Simulation summary

Within HSE06, the Ga_Si–C_i pair in elemental silicon-I (charge 0, spin 1/2, about C2v symmetry, nucleus: Si with 1 Ga at 2.32 Å and 3 Si at 2.33 to 2.34 Å, 3.51 Å from the atom with the most spin, mean of 2 alike) (remark: the isotropic part lacks core polarization) is found to have an isotropic HFCC of ²⁹Si of -39.6 MHz and a ²⁹Si dipolar hyperfine coupling T (A∥ = a_iso + 2T) of -4.78 MHz.

Within HSE06, Hf on Si's site next to a vacancy of O in alpha-quartz SiO2 (P3221) (charge +1, spin 1/2, about C1 symmetry, nucleus: Si with 3 O at 1.58 to 1.59 Å, with the most spin) (remark: this charge is never the stable one; the isotropic part lacks core polarization) is found to have an isotropic HFCC of ²⁹Si of -345 MHz and a ²⁹Si dipolar hyperfine coupling T (A∥ = a_iso + 2T) of -30.3 MHz.

Within PBEsol on HSE06 geometries, Sb on Si's site in beta-Si3N4 (P63/m) (charge 0, spin 1/2, about Cs symmetry, nucleus: Si with 4 N at 1.70 to 1.73 Å, 3.23 Å from the atom with the most spin) (remark: this charge is never the stable one; the isotropic part lacks core polarization) is found to have an isotropic HFCC of ²⁹Si of -10.5 MHz and a ²⁹Si dipolar hyperfine coupling T (A∥ = a_iso + 2T) of -1.01 MHz.

Within HSE06, F on C's site next to interstitial F in 4H-SiC (P63mc) (4H polytype, charge +1, spin 1/2, on the quasi-cubic site of C, about C1 symmetry, nucleus: Si with 1 F at 1.82 Å and 3 C at 1.83 to 1.86 Å, with the most spin) (remark: probably depends on the cell's size; the isotropic part lacks core polarization) is found to have an isotropic HFCC of ²⁹Si of -40.7 MHz and a ²⁹Si dipolar hyperfine coupling T (A∥ = a_iso + 2T) of -17.4 MHz.